With rev-vdW-DF2, we obtain for CF2C(O)O/Ru(0001) a d_min(O–Ru), adsorbate O to surface Ru of 2.08 Å, a d_min(C–Ru), adsorbate C to surface Ru of 2.11 Å, a longest O–C bond in the adsorbed species of 1.30 Å, a C-C bond length of the adsorbed species of 1.51 Å and a length of the C–F bond in the adsorbed state of 1.37 Å.